Simulation summary

Task: estimate the DFT-LDA result for NaZnHCl2 (Pmmm) (at 10 GPa).
Answer: calculated smallest valence-to-conduction band gap at the same k-point 3.348 eV

Q: What does vdW-DF-cx give for rock-salt NaF (under uniaxial strain of +2% in the [110] direction, other dimensions fixed)?
A: The calculated smallest valence-to-conduction band gap at the same k-point is 6.130 eV.
Experiment gives unstrained NaF (NaCl structure, Fm-3m) a band gap of 11.6 eV.

Q: What does HSE06@PBE give for InBN2 (No. 156)?
A: The calculated smallest valence-to-conduction band gap at the same k-point is 1.910 eV.

Q: What does PBE0@PBE give for BaPbSn2O6 (P4/mmm)?
A: The calculated smallest valence-to-conduction band gap at the same k-point is 3.766 eV.

Task: estimate the B3LYP result for ordered Mg0.25Cd0.5Zn0.25O (No. 8).
Answer: calculated smallest valence-to-conduction band gap at the same k-point 2.277 eV

Task: estimate the HSE06 hybrid DFT result for YScInN3 (No. 156).
Answer: calculated smallest valence-to-conduction band gap at the same k-point 3.197 eV

Task: estimate the DFT (PBEsol) result for a sheet of MoO2 (+4% biaxial strain in its plane).
Answer: calculated smallest valence-to-conduction band gap at the same k-point 1.564 eV

Task: estimate the DFT-LDA result for Cu2InAlO4 (P2/m).
Answer: calculated smallest valence-to-conduction band gap at the same k-point 0.992 eV

Q: What does HSE03 give for ordered Sn0.5Ge0.25Si0.25O2 (No. 35) (biaxially strained by -1.5% in the (010) plane)?
A: The calculated smallest valence-to-conduction band gap at the same k-point is 3.056 eV.

Task: estimate the HSE06@PBE result for a 2D slab of PbPS3.
Answer: calculated smallest valence-to-conduction band gap at the same k-point 3.156 eV

Task: estimate the HSE06@PBE result for ordered K0.5Na0.5HTe (No. 6) ([010] axis strained uniaxially by +3.6%).
Answer: calculated smallest valence-to-conduction band gap at the same k-point 2.853 eV

Task: estimate the r2SCAN meta-GGA result for HfSnSi2O8 (No. 119) (sheared by +3% between the [100] and [001] axes).
Answer: calculated smallest valence-to-conduction band gap at the same k-point 3.304 eV